Within r2SCAN ΔSCF, a Hf atom (bonded to 7 O at 2.04 to 2.35 Å; 2.8 Å from the defect's centre; 3.5 Å into the amorphous HfO2 from the electrode's outer plane) at H on O's site (2.6 Å into the amorphous HfO2 from the electrode's outer plane) in a stack of amorphous HfO2 film with TiN(001) top and bottom electrodes and 5.2 × 10¹⁴ cm⁻² of extra oxygen (remark: atoms' shifts narrowly missed their lab check; one small model of the interface; the stack has a lower, rebuilt form; atoms move off their sites; a final state screened by an electron from the metal, up to 1 eV under the poorly screened one; the oxide's binding energies are probably too high) is found to have a Hf 4f XPS binding energy difference (solid vs. Fermi level minus gas-phase HfF4 vs. vacuum level) of -8.28 eV. A Hf atom (bonded to 6 O at 2.04 to 2.32 Å and 1 Pt at 3.44 Å; 3.3 Å into the amorphous HfO2 from the electrode's outer plane) in a stack of Pt(111)/amorphous HfO2/Pt(111) stack was studied in LAK ΔSCF on r2SCAN geometries (remark: atoms' shifts narrowly missed their lab check; one small model of the interface; the stack has a lower, rebuilt form; the oxide's binding energies are probably too high), where its Hf 4f XPS binding energy difference (solid vs. Fermi level minus gas-phase HfF4 vs. vacuum level) equals -9.07 eV.